* Ga<sub>2</sub>Al<sub>3</sub>NP<sub>4</sub> in Imm2: PBEsol+D3(BJ) (remark: doubtful: it includes the strain energy of another functional's geometry) mixing enthalpy with respect to Imm2 Ga<sub>5</sub>NP<sub>4</sub> and Imm2 Al<sub>5</sub>NP<sub>4</sub> 22.39 meV per atom